Computed values

| Compound | Space group | Functional | Result |
|---|---|---|---|
| CoIrGa2 | Fm-3m | DFT (r2SCAN) | cell volume per atom 13 Å3/atom |
| Yb3KSi5 | Cmcm | r²SCAN+rVV10 | ρ_calc 5.79 g/cm^3; E_hull (compound itself excluded from the hull) 53 meV/atom; cohesive energy E_c 4.05 eV atom⁻¹; total DOS at the Fermi energy 0.58 per eV per atom |